Simulation summary

crystal, case, method, remark, "infrared intensity (per cell, field normal to the surface) [km/mol]"
alpha-cristobalite SiO₂ (101) surface carrying 4.9 × 10¹⁴ single silanols/cm², "band of the rock of CH3 bonded to C (the lower in wavenumber of 2 such; 2 modes per cell) at the reacting site after the step O-H* + Hf(MeCp)2Me(OMe) → O-Hf(MeCp)2(OMe)* + CH4, lateral cell size 1.6 nm²", rev-vdW-DF2, not checked against measurements; the product may have lower forms, 0.1
clean Si(001)-(2×1) surface, "band of the Si-H stretch of SiH bonded to three Si (one mode per cell) at the reacting site after the step SiH3CH3(g) → SiH2CH3* + H* (at neighbouring atoms of two dimers in one row (bare Si and bare Ge)), lateral cell size 2.4 nm²", rev-vdW-DF2, not checked against measurements; the product may have lower forms, 12
amorphous Si₃N₄ with 4.3 NH₂/nm² and 4.3 NH/nm², "band of the wag of NH2 bonded to Si (one mode per cell), lateral cell size 1.2 nm²", r2SCAN+rVV10, "not checked against measurements; one small patch, and a learned potential made the glass; less sure, as it couples to atoms that were held", 17
hydroxylated m-HfO₂(1̄11) with 2.3 terminal and 2.3 bridging OH groups per nm², "band of the umbrella of CH3 bonded to Si (3 modes per cell) at the reacting site after the step O-H* + SiMe3(NMe2) → O-SiMe3* + HNMe2, lateral cell size 1.3 nm²", r2SCAN+rVV10, not checked against measurements; the product may have lower forms, 13
"Ge(100)-(2×1), with one OH and one H on each dimer, and every OH on the same side of the row", "band of the skeletal bend at Hf bonded to three N and O (mixed with the torsion of CH3 bonded to N; skeletal bend at N bonded to two C and Hf; one mode per cell) at the reacting site after the step O-H* + Hf(NMe2)4 → O-Hf(NMe2)3* + HNMe2, 1.3 nm² cell", rev-vdW-DF2, not checked against measurements; the product may have lower forms, 0.1
Ru(0001) (clean), "band of the Ru-C stretch of CH2 bonded to C and three Ru (mixed with the skeletal bend at Ru bonded to C and 9 Ru; one mode per cell) at the reacting site before the step Et* + H* → C2H6 (earlier: C2H6 dissociates at a bond to H), lateral cell size 1.0 nm²", PBEsol, not checked against measurements, 0.1
"AlN(10-10), with one NH2 on each top Al and one H on each top N", "band of the N-H stretch of weakly hydrogen-bonded NH bonded to three Al (one mode per cell) at the reacting site before the step N-H* + MoO2Cl2 → N-MoO2Cl* + HCl, 0.9 nm² cell", r2SCAN+rVV10, not checked against measurements, 18
clean Si0.25Ge0.75(001)-2×1, "band of the Ge-H stretch of GeH3 bonded to Si (one mode per cell) at the reacting site after the step GeH4(g) → GeH3* + H* (at the two atoms of one dimer (bare Si and bare Si)), lateral cell size 2.5 nm²", PBEsol, not checked against measurements; the product may have lower forms, 4.9